Q: What does hybrid DFT (HSE06) give for the (11-20) surface of MgAl10O16 in R3m (terminated by a half-occupied layer of Al4O8, with MgAl6O8 beneath, from the bulk band edges)?
A: The electron affinity is 1.20 eV.

Q: What does DFT (r2SCAN) give for the (1 1 1) surface of Cu3GaAl2Se6 in C2 (terminated by 3 Se, with Ga2Al, 3 Se and 3 Al beneath, from the bulk band edges)?
A: The electron affinity is 4.15 eV.